Calculated properties

compound  space group  case  method  result
triclinic In2CrTiF8  P-1, #2  T/K = 300  r2SCAN+U+rVV10  a-axis lattice thermal conductivity 1.6 W m-1 K-1; lattice thermal conductivity along the b axis 0.99 W m-1 K-1; lattice thermal conductivity along the c axis 2.0 W m-1 K-1
orthorhombic Ca3Fe2N4  Imm2, #44  -  r2SCAN and HSE06  static relative permittivity 13.1
olivine FePO4  Pnma  at 600 K  r2SCAN+U  phonon thermal conductivity in the a direction inside one 100 nm grain 3.0 W m-1 K-1; lattice thermal conductivity along the b axis within a single 100 nm grain 3.3 W m-1 K-1; intragrain lattice thermal conductivity along c for a grain size of 100 nm 3.1 W m-1 K-1
orthorhombic Ca3SnH2  Cmcm, #63  -  DFT-r2SCAN  formation enthalpy -0.75 eV/atom